| Formula | Symmetry | System | Method | Remark | Result |
|---|---|---|---|---|---|
| orthorhombic Ga$_3$AsSb$_2$ | Imm2, no. 44 | lattice fixed to that of In$_3$AsSb$_2$ | LMBJ | - | calculated E$_{gap}$ 0.00 eV |
| BaSrCaTeO6 | Cm | - | RS-DDH | - | calculated E$_g$ (direct) 6.239 eV |
| tetragonal ScAg$_5$Si | P4/mmm, no. 123 | - | PBEsol | - | K$_0$ 102 GPa |
| tetragonal Ni$_2$AuCu$_3$ | P4/mmm, no. 123 | - | LDA | doubtful: it includes the strain energy of another functional's geometry | E$_f$ 0.05 eV atom⁻¹ |
| trigonal Cd$_3$Sn$_3$S$_4$Se$_2$ | P3m1, no. 156 | - | r2SCAN | without LO-TO splitting | highest phonon wavenumber at q = 0 (without LO–TO splitting) 249 1/cm |
| monoclinic SrC$_2$N$_2$Se$_2$ | C2/c, no. 15 | lattice fixed to that of CaC$_2$N$_2$Se$_2$ | r2SCAN | without LO-TO splitting | highest phonon wavenumber at q = 0 (without LO–TO splitting) 2102 1/cm |
| orthorhombic Sr$_2$Bi$_2$O$_7$ | Imma, no. 74 | under uniaxial strain of -1.6% in the [001] direction | r2SCAN | - | frequency of the lowest Γ-point optical mode (negative values denote imaginary frequencies) 53.46 1/cm |
| AgMn2TlTe4 | I-42m | - | PBEsol | - | hole effective mass (harmonic mean over directions) 1.264 m₀; G$_H$ 11.19 GPa; Young's modulus E in the Hill approximation 30.77 GPa; maximum atom-resolved spin moment 4.040 Bohr magnetons; ν$_{VRH}$ 0.375 |
| rhombohedral NaH$_3$N$_3$C$_3$O$_3$Cl | R3m, no. 160 | - | PBEsol | without LO-TO splitting | highest phonon wavenumber at q = 0 (without LO–TO splitting) 3120 1/cm |
| rhombohedral LuInSe$_2$ | R3m, no. 160 | - | HSE06 | - | calculated E$_g$ (direct) 2.253 eV |
| rhombohedral MgBeZn$_2$Te$_4$ | R3m, no. 160 | under biaxial strain of -1.6% in the (10$\bar{1}$0) plane | HSE06 | - | length of lattice vector c 41.94 Å; calculated density 5.021 g/cm3; ⟨d$_{NN}$⟩ 2.573 Å; smallest first-neighbour distance of tellurium 2.410 Å; longest Te bond length in the first coordination shell 2.770 Å; out-of-plane strain normal to (10$\bar{1}$0) 1.274 % |
| orthorhombic HfVCSi | Pmn2$_1$, no. 31 | - | PBEsol | - | E$_f$ -0.46 eV atom⁻¹ |
| LaPtCu4 | P-6m2 | - | r2SCAN | - | calculated density 10.05 g/cm3; ⟨d$_{NN}$⟩ 2.620 Å; unit-cell edge length a 5.182 Å; length of lattice vector c 4.177 Å; average distance from the La site to its 18 nearest neighbors 3.216 Å |
| rhombohedral Ge$_6$SiC | R3m, no. 160 | under uniaxial strain of +0.5% in the [0001] direction | PBEsol | - | D(E) averaged from about 0.2 eV below to about 0.2 eV above E$_F$ 0.088 states/eV per atom; strain energy E$_s$ 0.269 meV per atom; uniaxial normal stress (compression negative) 0.871 GPa |
| Ba2CoGa | R3m | -0.5% uniaxial strain along [11-20] | PBEsol | - | frequency of the lowest Γ-point optical mode (negative values denote imaginary frequencies) 35.50 1/cm |
| RhCoP | P4/nmm | - | HSE06 | - | average volume per atom 11.5 Å³/atom |
| Sc2SeTe | R-3m | - | HSE06 | - | E$_f$ -1.52 eV atom⁻¹ |
| tetragonal WCu$_2$Ag | P4/mmm, no. 123 | - | r2SCAN | - | ρ$_{ab}$ (phonon-limited, 300 K) 9.559 uOhm cm; c-axis resistivity due to electron-phonon scattering at 300 K 19.93 uOhm cm; λ 0.328; mean free path l$_e$ of conduction electrons at 300 K 10.27 nm |
| tetragonal ordered Mg$_{0.5}$Zn$_{2.5}$Y$_2$Mn | I4mm, no. 107 | - | PET-OMat-S (machine-learned potential) | - | E$_f$ -0.14 eV atom⁻¹ |
| BaAuMg2Si | I4mm | - | WC | - | average volume per atom 24.0 Å³/atom |
| orthorhombic ordered RbLiTe$_{0.5}$Se$_{0.5}$ | Imma, no. 74 | under uniaxial strain of +1% in the [001] direction | PBEsol | - | total (electronic + ionic) dielectric constant 9.0 |
| rhombohedral CdGaAsS | R3m, no. 160 | (0001) plane strained biaxially by +2%, remaining dimensions unchanged | r2SCAN | - | strain energy E$_s$ 8.164 meV per atom; ⟨σ$_∥$⟩ (tension positive) 2.811 GPa |
| alpha-BiFeO$_3$ | - | under biaxial strain of +2% in the (10$\bar{1}$0) plane | AM05 | - | calculated E$_g$ (direct) 0.918 eV |
| tetragonal Al$_2$PBi | I$\bar{4}$2d, no. 122 | - | PET-OMAD-S (machine-learned potential) | - | single-crystal elastic constant C44 39.67 GPa; ν$_{VRH}$ 0.285; polycrystalline longitudinal sound velocity 4.507 km s⁻¹; v$_t$ (polycrystal) 2.471 km s⁻¹; elastic-constant Debye temperature T$_D$ 279.4 K |